## amorphous phase of InGaZnO4 (270 K/ps quench), In atom (bonded to 6 O; 3.61 Å from the defect) at interstitial H (charge -1; as H on metal; nearest metals In at 1.8 Å, In at 1.9 Å, In at 2.6 Å, Zn at 3.2 Å and In at 3.6 Å)
r²SCAN results
remark: such values missed their lab check, which had only other elements; a learned potential made the glass; usually not the lowest form at this charge
QCC C_Q for In-115: -93 MHz
electric-field-gradient (EFG) asymmetry η: 0.82